| Compound | Space group | Theory | Remark | Enthalpy of formation [eV per atom] |
|---|---|---|---|---|
| orthorhombic In<sub>2</sub>Ga<sub>3</sub>As<sub>2</sub>Bi<sub>3</sub> | Imm2 | r2SCAN | - | -0.1 |
| YSc2SnC | P4/mmm | HSE06 | - | -0.9 |
| YNi4GaAl2 | R-3m | vdW-DF2 | - | -0.5 |
| MnNiSn4 | P4/mmm | BEEF-vdW | not the ground state | 0.0 |